Simulation summary

amorphous indium-zinc oxide (5:1 In:Zn), O atom (bonded to 4 In at 2.05 to 2.47 Å) (the lower in coupling of 2 such), defect-free, quenched sample 7 / LAK on r²SCAN geometries (remark: such values missed their lab check; a learned potential made the glass) / C_Q(¹⁷O): -3.10 MHz
a-InGaZnO (In:Ga:Zn = 4:1:1), O atom (bonded to 3 In and 1 Ga; 2.61 Å from the defect) at interstitial H (charge +1; as a hydroxyl; nearest metals Zn at 2.4 Å, Zn at 2.5 Å, In at 2.6 Å, Ga at 2.6 Å and Ga at 2.8 Å) / r2SCAN (remark: such values missed their lab check; a learned potential made the glass) / C_Q(¹⁷O): -3.26 MHz / electric field gradient asymmetry parameter: 0.08
a-InGaZnO (In:Ga:Zn = 3:1:1), O atom (bonded to 1 In and 3 Zn; to 1 In and 2 Zn without the defect; 3.20 Å from the defect) at an O vacancy holding one H (charge -1; as H on metal; the missing O was bonded to 2 In and 2 Zn; nearest metals Zn at 1.7 Å, In at 2.2 Å, Zn at 2.3 Å, In at 2.6 Å and Zn at 3.7 Å) / HSE06 on r²SCAN geometries (remark: such values missed their lab check; a learned potential made the glass; it may ionize in a larger cell; metals trap two of the electrons, and in HSE06 such forms are almost never as stable as charge +1) / C_Q(¹⁷O): -2.59 MHz
a-InGaZnO (In:Ga:Zn = 1:4:1), O atom (bonded to 1 In and 2 Ga; 2.84 Å from the defect) at interstitial H (charge -1; as a hydroxyl; nearest metals Ga at 2.3 Å, Ga at 2.5 Å, Ga at 2.5 Å, Ga at 2.9 Å and In at 3.3 Å) / HSE06 on r²SCAN geometries (remark: such values missed their lab check; a learned potential made the glass; metals trap two of the electrons, and in HSE06 such forms are almost never as stable as charge +1; includes a lasting rearrangement of the glass) / C_Q(¹⁷O): 6.68 MHz
a-InGaZnO (In:Ga:Zn = 2:1:3), O atom (bonded to 1 In and 2 Zn; 3.70 Å from the defect) at an O vacancy (charge +2; the missing O was bonded to 1 In and 3 Zn; nearest metals Zn at 1.9 Å, Zn at 2.1 Å, In at 2.5 Å, Zn at 2.6 Å and Zn at 3.1 Å) / LAK on r²SCAN geometries (remark: such values missed their lab check; a learned potential made the glass) / C_Q(¹⁷O): -3.07 MHz
amorphous indium-gallium oxide (3:1 In:Ga), O atom (bonded to 3 In and 1 Ga; 3.32 Å from the defect) at interstitial H (charge +1; as a hydroxyl; nearest metals In at 2.7 Å, In at 2.7 Å, In at 2.8 Å, Ga at 3.1 Å and In at 3.5 Å) / HSE06 on r²SCAN geometries (remark: such values missed their lab check; a learned potential made the glass) / C_Q(¹⁷O): 2.91 MHz
amorphous indium-gallium oxide (2:1 In:Ga), O atom (bonded to 1 In and 2 Ga at 1.83 to 2.31 Å), defect-free, quenched sample 4 / LAK on r²SCAN geometries (remark: such values missed their lab check; a learned potential made the glass) / C_Q(¹⁷O): 4.84 MHz
amorphous indium-gallium oxide (1:5 In:Ga), O atom (bonded to 3 Ga at 1.83 to 1.90 Å), defect-free, quenched sample 7 / LAK on r²SCAN geometries (remark: such values missed their lab check; a learned potential made the glass) / C_Q(¹⁷O): 4.85 MHz
amorphous gallium-zinc oxide (1:1 Ga:Zn), O atom (bonded to 2 Ga and 1 Zn at 1.81 to 2.03 Å), defect-free, quenched sample 5 / r²SCAN with semicore states (remark: such values missed their lab check; a learned potential made the glass) / C_Q(¹⁷O): 5.24 MHz
amorphous In-Zn oxide (In:Zn = 2:1), O atom (bonded to 3 In and 1 Zn at 1.96 to 2.23 Å), defect-free, quenched sample 5 / r²SCAN with semicore states (remark: such values missed their lab check; a learned potential made the glass) / C_Q(¹⁷O): 2.89 MHz
a-InGaZnO (In:Ga:Zn = 2:3:1), O atom (bonded to 1 In and 2 Ga; to 2 In and 2 Ga without the defect; 3.14 Å from the defect) at an O vacancy holding one H (charge +1; as H on metal; the missing O was bonded to 3 In; nearest metals In at 2.0 Å, In at 2.1 Å, In at 2.4 Å, Ga at 3.1 Å and Zn at 3.3 Å) / HSE06 on r²SCAN geometries (remark: such values missed their lab check; a learned potential made the glass) / C_Q(¹⁷O): 5.08 MHz
amorphous indium-gallium oxide (1:2 In:Ga), O atom (bonded to 3 Ga at 1.82 to 1.99 Å), defect-free, quenched sample 4 / LAK on r²SCAN geometries (remark: such values missed their lab check; a learned potential made the glass) / C_Q(¹⁷O): 4.96 MHz
amorphous indium-gallium oxide (1:1 In:Ga), O atom (bonded to 2 In and 1 Ga; 1.80 Å from the defect) at interstitial H (charge +1; as a hydroxyl; nearest metals In at 2.7 Å, In at 2.7 Å, In at 2.8 Å, Ga at 3.0 Å and Ga at 3.4 Å) / HSE06 on r²SCAN geometries (remark: such values missed their lab check; a learned potential made the glass) / C_Q(¹⁷O): 3.48 MHz
amorphous gallium-zinc oxide (2:1 Ga:Zn), O atom (bonded to 2 Ga and 1 Zn at 1.84 to 1.97 Å) (the lower in coupling of 2 such), defect-free, quenched sample 6 / LAK on r²SCAN geometries (remark: such values missed their lab check; a learned potential made the glass) / C_Q(¹⁷O): 4.79 MHz
amorphous In-Ga-Zn oxide (In:Ga:Zn = 10:1:1), O atom (bonded to 3 In; to 4 In without the defect; 3.84 Å from the defect) at an O vacancy (charge +2; the missing O was bonded to 2 In and 1 Ga; nearest metals Ga at 1.3 Å, In at 2.4 Å, In at 2.5 Å, Zn at 2.9 Å and In at 3.3 Å) / LAK on r²SCAN geometries (remark: such values missed their lab check; a learned potential made the glass; includes a lasting rearrangement of the glass) / C_Q(¹⁷O): 3.00 MHz
amorphous Ga-Zn oxide (Ga:Zn = 1:5), O atom (bonded to 1 Ga and 3 Zn; 2.56 Å from the defect) at an O vacancy holding two H (charge +2; as one H on metal and a hydroxyl; the missing O was bonded to 1 Ga and 3 Zn; nearest metals Ga at 1.7 Å, Zn at 2.1 Å, Zn at 2.1 Å, Zn at 2.3 Å and Zn at 3.4 Å) / HSE06 on r²SCAN geometries (remark: such values missed their lab check; a learned potential made the glass) / C_Q(¹⁷O): -2.88 MHz
a-InGaZnO (In:Ga:Zn = 3:2:1), O atom (bonded to 2 In and 1 Ga at 1.90 to 2.13 Å), defect-free, quenched sample 5 / r²SCAN with semicore states (remark: such values missed their lab check; a learned potential made the glass) / C_Q(¹⁷O): 5.11 MHz
amorphous In-Ga-Zn oxide (In:Ga:Zn = 3:1:2), O atom (bonded to 2 In and 2 Zn; 3.49 Å from the defect) at an O vacancy (charge +2; the missing O was bonded to 3 In; nearest metals In at 2.5 Å, In at 2.6 Å, In at 3.0 Å, Zn at 3.2 Å and Zn at 3.4 Å) / r2SCAN (remark: such values missed their lab check; a learned potential made the glass) / C_Q(¹⁷O): 1.97 MHz / electric field gradient asymmetry parameter: 0.01
amorphous In-Ga-Zn oxide (In:Ga:Zn = 1:3:6), O atom (bonded to 1 In, 1 Ga and 1 Zn; to 1 In, 1 Ga and 2 Zn without the defect; 2.28 Å from the defect) at an O vacancy holding one H (charge +1; as H on metal; the missing O was bonded to 1 In, 1 Ga and 2 Zn; nearest metals Zn at 1.9 Å, Zn at 2.0 Å, Ga at 2.4 Å, In at 2.4 Å and Zn at 2.9 Å) / HSE06 on r²SCAN geometries (remark: such values missed their lab check; a learned potential made the glass) / C_Q(¹⁷O): 5.36 MHz
amorphous gallium-zinc oxide (1:2 Ga:Zn), O atom (bonded to 3 Ga; 2.60 Å from the defect) at an O vacancy (charge 0; the missing O was bonded to 1 Ga and 2 Zn; nearest metals Ga at 1.5 Å, Zn at 1.5 Å, Zn at 2.1 Å, Ga at 3.2 Å and Zn at 3.4 Å) / LAK on r²SCAN geometries (remark: such values missed their lab check; a learned potential made the glass) / C_Q(¹⁷O): 5.43 MHz
amorphous gallium-zinc oxide (5:1 Ga:Zn), O atom (bonded to 3 Ga and 1 Zn at 1.84 to 2.14 Å), defect-free, quenched sample 7 / r²SCAN with semicore states (remark: such values missed their lab check; a learned potential made the glass) / C_Q(¹⁷O): 2.99 MHz
a-InGaZnO4 obtained at a quenching rate of 270 K ps⁻¹, O atom (bonded to 2 In and 1 Ga; 2.72 Å from the defect) at an O vacancy with one H 4.6 Å away (charge +1; as H on metal; the missing O was bonded to 1 In and 3 Zn; the metals nearest to the vacant site are Zn at 1.9 Å, Zn at 2.3 Å, In at 2.6 Å, Zn at 2.9 Å and Ga at 3.2 Å) / LAK on r²SCAN geometries (remark: such values missed their lab check; a learned potential made the glass; includes a lasting rearrangement of the glass) / C_Q(¹⁷O): 5.02 MHz
amorphous Ga2O3 (a-Ga2O3), O atom (bonded to 3 Ga; 2.90 Å from the defect) at an O vacancy (charge 0; the missing O was bonded to 3 Ga; nearest metals Ga at 1.4 Å, Ga at 1.7 Å, Ga at 2.5 Å, Ga at 3.3 Å and Ga at 3.4 Å) / LAK on r²SCAN geometries (remark: such values missed their lab check; a learned potential made the glass) / C_Q(¹⁷O): 5.14 MHz
amorphous indium-zinc oxide (1:3 In:Zn), O atom (bonded to 1 In and 3 Zn at 1.96 to 2.16 Å), defect-free, quenched sample 6 / r²SCAN with semicore states (remark: such values missed their lab check; a learned potential made the glass) / C_Q(¹⁷O): 2.86 MHz
amorphous In-Ga-Zn oxide (In:Ga:Zn = 1:1:2), O atom (bonded to 1 In, 1 Ga and 2 Zn; to 1 In, 1 Ga and 1 Zn without the defect; 2.58 Å from the defect) at an O vacancy holding two H (charge 0; as two H on metals; the missing O was bonded to 1 Ga and 2 Zn; nearest metals Ga at 1.9 Å, Zn at 1.9 Å, Zn at 2.1 Å, Zn at 3.1 Å and Ga at 3.3 Å) / LAK on r²SCAN geometries (remark: such values missed their lab check; a learned potential made the glass) / C_Q(¹⁷O): 3.76 MHz
amorphous indium-zinc oxide (1:1 In:Zn), O atom (bonded to 3 In and 2 Zn; 3.95 Å from the defect) at interstitial H (charge +1; as a hydroxyl; nearest metals In at 2.6 Å, Zn at 2.6 Å, In at 2.6 Å, In at 2.7 Å and In at 3.2 Å) / LAK on r²SCAN geometries (remark: such values missed their lab check; a learned potential made the glass) / C_Q(¹⁷O): 0.98 MHz
amorphous In-Ga-Zn oxide (In:Ga:Zn = 2:1:2), O atom (bonded to 1 In, 1 Ga and 1 Zn; 2.61 Å from the defect) at interstitial H (charge -1; as H on metal; nearest metals In at 1.8 Å, Zn at 1.9 Å, Ga at 2.7 Å, Zn at 2.8 Å and In at 3.6 Å) / r2SCAN (remark: such values missed their lab check; a learned potential made the glass; usually not the lowest form at this charge; includes a lasting rearrangement of the glass) / C_Q(¹⁷O): 6.10 MHz / electric field gradient asymmetry parameter: 0.32
amorphous indium-zinc oxide (1:2 In:Zn), O atom (bonded to 1 In and 3 Zn; 3.64 Å from the defect) at interstitial H (charge -1; as a hydroxyl; nearest metals Zn at 2.3 Å, In at 2.4 Å, Zn at 2.5 Å, Zn at 2.6 Å and In at 3.1 Å) / HSE06 on r²SCAN geometries (remark: such values missed their lab check; a learned potential made the glass; it may ionize in a larger cell; metals trap two of the electrons, and in HSE06 such forms are almost never as stable as charge +1; includes a lasting rearrangement of the glass) / C_Q(¹⁷O): -1.50 MHz
amorphous indium-zinc oxide (1:5 In:Zn), O atom (bonded to 4 Zn; 3.85 Å from the defect) at interstitial H (charge -1; as a hydroxyl; nearest metals Zn at 2.3 Å, Zn at 2.5 Å, Zn at 2.5 Å, Zn at 2.5 Å and In at 2.8 Å) / r2SCAN (remark: such values missed their lab check; a learned potential made the glass; it may ionize in a larger cell; metals trap two of the electrons, and in HSE06 such forms are almost never as stable as charge +1; includes a lasting rearrangement of the glass) / C_Q(¹⁷O): -2.90 MHz / electric field gradient asymmetry parameter: 0.59
amorphous In-Ga-Zn oxide (In:Ga:Zn = 1:2:1), O atom (bonded to 2 Ga and 1 Zn; 3.36 Å from the defect) at an O vacancy (charge +2; the missing O was bonded to 1 In, 1 Ga and 1 Zn; nearest metals Zn at 2.5 Å, In at 2.8 Å, Ga at 2.9 Å, Ga at 3.2 Å and Zn at 3.3 Å) / r2SCAN (remark: such values missed their lab check; a learned potential made the glass) / C_Q(¹⁷O): 4.49 MHz / electric field gradient asymmetry parameter: 0.62
amorphous In-Ga-Zn oxide (In:Ga:Zn = 5:1:3), O atom (bonded to 2 In and 2 Zn; 2.80 Å from the defect) at an O vacancy (charge +2; the missing O was bonded to 2 In and 2 Zn; nearest metals In at 2.1 Å, Zn at 2.4 Å, In at 2.6 Å, Zn at 2.8 Å and Zn at 2.8 Å) / LAK on r²SCAN geometries (remark: such values missed their lab check; a learned potential made the glass; includes a lasting rearrangement of the glass) / C_Q(¹⁷O): 2.07 MHz
a-InGaZnO (In:Ga:Zn = 2:1:1), O atom (bonded to 2 In and 1 Ga; 3.97 Å from the defect) at an O vacancy holding two H (charge 0; as two H on metals; the missing O was bonded to 3 In; nearest metals In at 1.9 Å, In at 2.1 Å, In at 2.3 Å, In at 3.1 Å and Ga at 3.4 Å) / LAK on r²SCAN geometries (remark: such values missed their lab check; a learned potential made the glass; the sign means little, as η is near 1) / C_Q(¹⁷O): 3.39 MHz